{"formula": "ordered Ga0.5Al0.5N", "sg": "P3m1", "case": "P3m1 ordering, 38% unlike pairs", "xc": "PET-OMAD-S (machine-learned potential)", "total energy with respect to the P3m1 configuration with 25% unlike-atom pairs [meV atom⁻¹]": -0.109}
{"formula": "In4Te2SeS", "sg": "P3m1", "case": "P3m1 order with 0% unlike pairs", "xc": "PBE+D3(BJ)", "total energy with respect to the P3m1 configuration with 25% unlike-atom pairs [meV atom⁻¹]": -1.531}
{"formula": "GeSiC2", "sg": "P3m1", "case": "P3m1 order with 12% unlike pairs", "xc": "AM05", "remark": "doubtful: it includes the strain energy of another functional's geometry", "total energy with respect to the P3m1 configuration with 25% unlike-atom pairs [meV atom⁻¹]": 0.208}
{"formula": "ordered Mg0.5Zn0.5Se", "sg": "P3m1", "case": "P3m1 ordering, 12% unlike pairs", "xc": "LDA", "remark": "doubtful: it includes the strain energy of another functional's geometry", "total energy with respect to the P3m1 configuration with 25% unlike-atom pairs [meV atom⁻¹]": -1.999}
{"formula": "ordered Mg0.5Zn0.5O", "sg": "P3m1", "case": "P3m1 ordering, 50% unlike pairs", "xc": "rigid-ion Morse (force field)", "total energy with respect to the P3m1 configuration with 25% unlike-atom pairs [meV atom⁻¹]": -0.233}
{"formula": "ordered Ga0.375Al0.625As", "sg": "P3m1", "case": "P3m1 ordering, 38% unlike pairs", "xc": "MACE-MPA-0+D3(BJ) (machine-learned potential)", "total energy with respect to the P3m1 configuration with 25% unlike-atom pairs [meV atom⁻¹]": 0.382}
{"formula": "ordered GaSb0.5As0.5", "sg": "P3m1", "case": "P3m1 ordering, 12% unlike pairs", "xc": "GGA-PBEsol", "total energy with respect to the P3m1 configuration with 25% unlike-atom pairs [meV atom⁻¹]": -1.128}